DFT results

| Formula | Case | Theory | Remark | Result |
|---|---|---|---|---|
| Cs + Cs system (two neutral atoms in free space) | lowest electronic state found, relative to the separate atoms | scalar-relativistic Hartree-Fock | not checked against measurements | V(r = 1.4 Å) 104.0 eV; V(r = 1.5 Å) 77.98 eV; V(r = 1.6 Å) 59.05 eV; V(r = 1.8 Å) 33.63 eV; V(r = 2 Å) 19.32 eV; V(r = 2.2 Å) 11.35 eV |
| an isolated pair of neutral Fe and Re atoms | lowest electronic state found, relative to the separate atoms | scalar-relativistic ωB97M-V | not checked against measurements; lacks spin-orbit coupling, which matters here | V(r = 1.6 Å) 4.839 eV; V(r = 1.8 Å) 2.428 eV; V(r = 2 Å) 0.709 eV |
| pair of neutral Ni and Pd atoms in vacuum | lowest electronic state found, relative to the separate atoms | scalar-relativistic r2SCAN | not checked against measurements | V(r = 0.7 Å) 571.3 eV; V(r = 0.8 Å) 332.0 eV; V(r = 0.9 Å) 201.5 eV; V(r = 1 Å) 124.6 eV; V(r = 1.1 Å) 77.19 eV; V(r = 1.2 Å) 47.46 eV |
| pair of neutral Ar and Xe atoms in vacuum | lowest electronic state found, relative to the separate atoms | scalar-relativistic r2SCAN | this method missed its lab check on noble gases' repulsion below 80 eV | V(r = 0.25 Å) 10014.3 eV; V(r = 0.3 Å) 6596.9 eV; V(r = 0.35 Å) 4451.3 eV; V(r = 0.4 Å) 3131.0 eV; V(r = 0.45 Å) 2284.7 eV; V(r = 0.5 Å) 1719.7 eV |